Calculated properties

Task: estimate the HSE06@PBE result for ordered Mg0.25Cd0.5Zn0.25Te (space group Cm) (-1% axial strain in the [001] direction).
Answer: calculated band gap 1.70 eV

As measured, unstrained AlAs (F-43m) has a band gap of 2.16 eV (298 K).
Task: estimate the GLLB-SC result for wurtzite AlAs (space group P63mc) ((0001)-plane biaxial strain: -1.5%).
Answer: calculated band gap 2.77 eV

Q: What does DFT-PBEsol give for HfTi3O8 (space group C222) (+3% biaxial strain in the (100) plane, other dimensions held)?
A: The calculated band gap is 2.23 eV.

Measurements on unstrained AlP (zincblende, F-43m) find a band gap of 2.45 eV (298 K, indirect).
Task: estimate the GW (G0W0@PBEsol) result for zinc-blende AlP ((001)-plane biaxial strain: +2.25%).
Answer: calculated band gap 2.06 eV